Formula & Symmetry & Functional & Result \\
\hline
MgRuZn$_2$ & P4/mmm & r²SCAN & mean Bader charge (Mg) 1.58 e; mean Bader charge (Ru) -0.99 e; mean Bader charge (Zn) -0.29 e \\
RbKPaCl$_6$ & P-31c & r²SCAN+rVV10 & mean Bader charge (Rb) 0.89 e; mean Bader charge (K) 0.87 e; mean Bader charge (Pa) 2.50 e; mean Bader charge (Cl) -0.71 e \\
K$_9$Fe$_2$O$_7$ & P2$_1$3 & r²SCAN+U & mean Bader charge (K) 0.80 e; mean Bader charge (Fe) 1.39 e; mean Bader charge (O) -1.42 e \\
V$_3$Co$_3$Ga$_2$ & R3m & r²SCAN & mean Bader charge (V) 0.77 e; mean Bader charge (Co) -0.65 e; mean Bader charge (Ga) -0.19 e \\
Ca$_2$Y$_3$Te$_6$ & C2/m & r²SCAN+rVV10 & mean Bader charge (Ca) 1.45 e; mean Bader charge (Y) 1.81 e; mean Bader charge (Te) -1.39 e \\
LiK$_{2}$BP$_{2}$O$_{8}$ & P2$_{1}$/c, No. 14 & r²SCAN & mean Bader charge (K) 0.88 e; mean Bader charge (Li) 0.91 e; mean Bader charge (B) 2.46 e; mean Bader charge (P) 3.87 e; mean Bader charge (O) -1.61 e \\
BaAgBi & P-6m2 & r²SCAN+rVV10 & mean Bader charge (Ba) 1.32 e; mean Bader charge (Ag) -0.40 e; mean Bader charge (Bi) -0.92 e \\
Cs2PdAuBr6 & I4/mmm & r²SCAN+rVV10 & mean Bader charge (Cs) 0.85 e; mean Bader charge (Pd) 0.53 e; mean Bader charge (Au) 0.41 e; mean Bader charge (Br) -0.44 e \\
SbPO$_4$ & P2$_1$/m & r²SCAN+rVV10 & mean Bader charge (Sb) 2.16 e; mean Bader charge (P) 3.88 e; mean Bader charge (O) -1.51 e \\
La$_2$Cu$_2$In & Cmmm & r²SCAN & mean Bader charge (La) 1.31 e; mean Bader charge (Cu) -0.82 e; mean Bader charge (In) -0.99 e \\
K4Pu3HfTe8 & R-3m & r²SCAN+rVV10 & mean Bader charge (K) 0.79 e; mean Bader charge (Pu) 1.54 e; mean Bader charge (Hf) 1.90 e; mean Bader charge (Te) -1.21 e \\
C$_8$H$_{16}$N$_2$S$_4$ & P2$_1$/c & r²SCAN+rVV10 & mean Bader charge (C) 0.16 e; mean Bader charge (H) 0.06 e; mean Bader charge (N) -1.25 e; mean Bader charge (S) 0.05 e \\
Sn$_3$Sb & P4/mmm & r²SCAN+rVV10 & mean Bader charge (Sn) 0.12 e; mean Bader charge (Sb) -0.35 e \\
NaTlAs$_2$O$_6$ & C2/c & r²SCAN & mean Bader charge (Na) 0.91 e; mean Bader charge (Tl) 0.84 e; mean Bader charge (As) 2.76 e; mean Bader charge (O) -1.21 e \\
V$_3$CoNi$_2$ & P4/mmm & r²SCAN & mean Bader charge (V) 0.80 e; mean Bader charge (Co) -0.82 e; mean Bader charge (Ni) -0.80 e \\
C20H12Cl2HgN2 & P2/c & r²SCAN+rVV10 & mean Bader charge (N) -1.31 e; mean Bader charge (H) 0.09 e; mean Bader charge (Hg) 0.89 e; mean Bader charge (C) 0.09 e; mean Bader charge (Cl) -0.55 e \\
YMnSe$_3$ & Pnma & r²SCAN & mean Bader charge (Y) 1.96 e; mean Bader charge (Mn) 1.17 e; mean Bader charge (Se) -1.04 e \\
Ni3RuIr3 & P63/m & r²SCAN & mean Bader charge (Ni) 0.19 e; mean Bader charge (Ru) 0.31 e; mean Bader charge (Ir) -0.29 e \\
V$_3$CrRu$_4$ & Pmmm & r²SCAN & mean Bader charge (V) 1.14 e; mean Bader charge (Cr) 0.78 e; mean Bader charge (Ru) -1.05 e \\
NiAuZn$_3$ & P2$_1$/m & r²SCAN & mean Bader charge (Ni) -0.21 e; mean Bader charge (Au) -0.66 e; mean Bader charge (Zn) 0.29 e \\
Sc$_7$CBr$_{12}$ & R3 & r²SCAN+rVV10 & mean Bader charge (Sc) 1.63 e; mean Bader charge (C) -2.58 e; mean Bader charge (Br) -0.74 e \\
YMgFe$_2$O$_6$ & P1 & r²SCAN+U & mean Bader charge (Y) 2.24 e; mean Bader charge (Mg) 1.77 e; mean Bader charge (Fe) 1.91 e; mean Bader charge (O) -1.31 e \\
Ti$_3$B$_3$N & Cmcm & r²SCAN & mean Bader charge (Ti) 1.57 e; mean Bader charge (B) -0.94 e; mean Bader charge (N) -1.88 e \\
PdSe$_2$S$_2$ & P-1 & r²SCAN & mean Bader charge (Pd) 0.35 e; mean Bader charge (Se) -0.03 e; mean Bader charge (S) -0.14 e \\
Ni$_9$Zn$_2$Ga & P4/mmm & r²SCAN & mean Bader charge (Ni) -0.12 e; mean Bader charge (Zn) 0.32 e; mean Bader charge (Ga) 0.46 e \\
K$_3$Mn$_2$I$_8$ & R-3m & r²SCAN+U+rVV10 & mean Bader charge (K) 0.87 e; mean Bader charge (Mn) 1.16 e; mean Bader charge (I) -0.62 e \\
KCaLaCl$_6$ & P-31c & r²SCAN+rVV10 & mean Bader charge (K) 0.88 e; mean Bader charge (Ca) 1.60 e; mean Bader charge (La) 2.13 e; mean Bader charge (Cl) -0.77 e \\
Li$_2$PaSe$_3$ & Immm & r²SCAN+rVV10 & mean Bader charge (Li) 0.91 e; mean Bader charge (Pa) 2.10 e; mean Bader charge (Se) -1.30 e \\
Zr$_3$Cu$_2$Zn$_4$ & Cccm & r²SCAN & mean Bader charge (Zr) 1.41 e; mean Bader charge (Cu) -0.82 e; mean Bader charge (Zn) -0.65 e \\
Ba$_2$MgAg$_4$Ge$_3$ & P-4m2 & r²SCAN & mean Bader charge (Ba) 1.26 e; mean Bader charge (Mg) 1.41 e; mean Bader charge (Ag) -0.61 e; mean Bader charge (Ge) -0.50 e \\
FrK$_2$PtO$_2$ & Pnnm & r²SCAN & mean Bader charge (Fr) 0.80 e; mean Bader charge (K) 0.80 e; mean Bader charge (Pt) -0.03 e; mean Bader charge (O) -1.18 e \\
Ca$_2$ZnGe$_3$ & Pmm2 & r²SCAN & mean Bader charge (Ca) 1.39 e; mean Bader charge (Zn) -0.22 e; mean Bader charge (Ge) -0.85 e \\